DFT results

Ga₄B₂N₃As₃ (Cm) by PBEsol+D3 -> mean density of states in a window of roughly ±0.4 eV centred on EF 0.210 states/eV per atom
TiWO₅ (Pmn2₁), +1.5% biaxial strain parallel to (100), zero out-of-plane strain by DFT (PBE) -> mean distance to the closest neighbouring atom 1.817 Å, minimum first-shell distance around W 1.771 Å, largest W–ligand distance in the first coordination shell 2.207 Å